Calculated properties

TaTe$_{4}$W in No. 187; rev-vdW-DF2; N(E) within ~0.4 eV of E$_{F}$ 0.449 states/eV per atom
MoN (molybdenum mononitride) in No. 156; PBE; N(E) within ~0.4 eV of E$_{F}$ 0.566 states/eV per atom
Sc3InAlN5 in Cm, C substituting for N (next to 1 In and 5 Sc), 1 in 15; PBEsol (remark: doubtful); total spin moment m$_{s}$ of the cell 0.201 μ_B; maximum site-projected spin moment 0.063 μ_B
As$_{3}$Ga$_{4}$Sb(010) surface in No. 8, 4.1 Å thick film; vdW-DF-cx; electron affinity χ 3.60 eV